tetragonal CrNi4 (space group I4/m, No. 87) was studied in PBEsol, where its D_calc equals 9.153 g cm⁻³, its mean NN distance equals 2.432 angstrom, its a-axis length equals 5.505 angstrom, its unit-cell parameter c equals 3.434 angstrom and its average distance from the Cr site to its 12 nearest neighbors equals 2.445 angstrom. Within PBEsol, half-Heusler MgAuSn (space group F-43m) (+1.2% uniaxial strain along [110]) is found to have a D_calc of 8.498 g cm⁻³, a mean NN distance of 2.777 angstrom, a smallest first-neighbour distance of tin of 2.778 angstrom, a distance from tin to the furthest atom in its first coordination sphere of 2.790 angstrom and a strain averaged over the two transverse directions of -0.360 %. Within PBE, tetragonal Ni9Pt2Co (space group P4/mmm, No. 123) is found to have a D_calc of 11.49 g cm⁻³, a mean NN distance of 2.517 angstrom, an a-axis length of 3.620 angstrom, a unit-cell parameter c of 10.78 angstrom and an average distance from the Co site to its 12 nearest neighbors of 2.503 angstrom. hexagonal Cd2InGaO5 (space group P6_3/mmc, No. 194) was studied in PBE, where its D_calc equals 6.382 g cm⁻³, its mean NN distance equals 2.107 angstrom, its a-axis length equals 3.482 angstrom, its unit-cell parameter c equals 24.25 angstrom and its average distance from the Cd site to its 4 nearest neighbors equals 2.191 angstrom. Within r2SCAN, cubic Ta4AlTe4Se4 (space group F-43m, No. 216) is found to have a D_calc of 7.927 g cm⁻³, a mean NN distance of 2.557 angstrom, an a-axis length of 10.97 angstrom and an average distance from the Al site to its 4 nearest neighbors of 2.579 angstrom. Within PBE, tetragonal AuGaSe2 (space group I-42m, No. 121) is found to have a D_calc of 7.173 g cm⁻³, a mean NN distance of 2.561 angstrom, an a-axis length of 7.021 angstrom, a unit-cell parameter c of 7.977 angstrom and an average Au-site bond length (first coordination sphere) of 3.090 angstrom. Within PBE, trigonal Ir2Si3 (space group P-3m1, No. 164) is found to have a D_calc of 10.48 g cm⁻³, a mean NN distance of 2.435 angstrom, an a-axis length of 4.054 angstrom, a unit-cell parameter c of 5.216 angstrom and an average distance from the Ir site to its 7 nearest neighbors of 2.508 angstrom. Within r2SCAN, orthorhombic ordered Mg0.375Cd0.25Zn0.375S (space group Cmm2, No. 35) is found to have a D_calc of 3.531 g cm⁻³, a mean NN distance of 2.402 angstrom, an a-axis length of 7.923 angstrom, a unit cell dimension b of 7.924 angstrom, a unit-cell parameter c of 11.24 angstrom and an average distance from the S site to its 4 nearest neighbors of 2.431 angstrom. NbMoSSe3 (space group P3m1) was studied in PBE+D3(BJ), where its D_calc equals 6.408 g cm⁻³, its mean NN distance equals 2.520 angstrom, its a-axis length equals 3.314 angstrom, its unit-cell parameter c equals 12.47 angstrom and its average distance from the Nb site to its 6 nearest neighbors equals 2.574 angstrom. hcp Li was studied in PBEsol, where its D_calc equals 0.574 g cm⁻³, its mean NN distance equals 3.049 angstrom, its a-axis length equals 3.051 angstrom, its unit-cell parameter c equals 4.978 angstrom and its average distance from the Li site to its 12 nearest neighbors equals 3.050 angstrom. In the lab, it shows a density of 0.544 g/cm³ (hcp, 78 K, X-ray diffraction) and a = 3.111 Å (alpha, hcp (Mg type), below 72 K). Within PBEsol, 2H delafossite CuGaO2 is found to have a D_calc of 6.303 g cm⁻³, a mean NN distance of 1.879 angstrom, an a-axis length of 2.967 angstrom, a unit-cell parameter c of 11.42 angstrom and a d_min(Cu–any atom) of 1.842 angstrom. Measurements on CuGaO2 (R-3m) find a density of 6.034 g/cm³ (X-ray). cubic CaF2 (space group Fm-3m, No. 225) (ε_biax = +2.4% in the (001) plane) was studied in PBEsol, where its D_calc equals 3.148 g cm⁻³, its mean NN distance equals 2.374 angstrom, its smallest first-neighbour distance of calcium equals 2.374 angstrom, its distance from calcium to the furthest atom in its first coordination sphere equals 2.374 angstrom and its (001) out-of-plane strain equals -1.256 %. When unstrained CaF2 (fluorite, Fm-3m) is measured, the density is 3.179 g/cm³ (at STP).